| crystal | method | remark | segregation energy from the energetically most favorable site in bulk rhodium (negative if exothermic) [eV] |
|---|---|---|---|
| Pb diffusion along the Σ5 (310)[001] symmetric tilt grain boundary in fcc Rh | RPBE | the same calculation in r2SCAN missed its lab check | -1.03 |